Crystal & Case & Functional & Remark & Total ionization cross section at an incident electron energy of 100 eV [Å²] & Total ionization cross section at an incident electron energy of 200 eV [Å²] & Total ionization cross section at an incident electron energy of 500 eV [Å²] & Total ionization cross section at an incident electron energy of 1000 eV [Å²] \\
\hline
gaseous CdCl2 & name: cadmium dichloride & binary-encounter-Bethe (BEB) theory on G0W0 levels//ωB97X-D3(BJ) & not checked against measurements & 10.8 & 8.68 & 5.20 & 3.19 \\
gaseous SiF3 & name: silicon trifluoride & binary-encounter-Bethe (BEB) theory on G0W0 levels//ωB97X-D3(BJ) & not checked against measurements & 5.80 & 5.26 & 3.46 & 2.19 \\
gaseous GeBr2I2 & name: dibromodiiodogermane & binary-encounter-Bethe (BEB) theory on G0W0 levels//ωB97X-D3(BJ) & not checked against measurements & 20.3 & 14.8 & 8.08 & 4.76 \\
gaseous PdOCl & name: chlorooxopalladium & binary-encounter-Bethe (BEB) theory on G0W0 levels//ωB97X-D3(BJ) & not checked against measurements & 10.2 & 8.46 & 5.17 & 3.19 \\
gaseous PdF(hfac) & name: fluoro(hexafluoroacetylacetonato)palladium & binary-encounter-Bethe (BEB) theory on Hartree-Fock orbitals with an ωB97M-V threshold & not checked against measurements & 19.5 & 18.0 & 11.9 & 7.61 \\